Na5NpO6 in C2/m, Mg substituting for Na (site 3 of 3), 1 in 15 by PBEsol => total spin moment ms of the cell 1 μ_B, max. atomic spin moment ms 0.336 μ_B
Mo2GeSi3 in P4mm by r2SCAN+rVV10 => theoretical band gap 0.0 eV